Calculated properties

We ran GGA-PBEsol on cubic MnRh₂Ti (space group Fm3̄m) (remark: without LO-TO splitting) and found that its highest Γ-point phonon frequency is 240 cm-1.